Computed values

Task: estimate the WC result for Sc₃Co₂Si₃ (Cmcm, orthorhombic).
Answer: computed Eg 0.00 eV

Q: What does HSE06@PBE give for quartz (SiO₂) (P3₂21, trigonal)?
A: The computed Eg is 7.80 eV.
In the lab, it shows a band gap of 9.0 eV (quartz, approximate).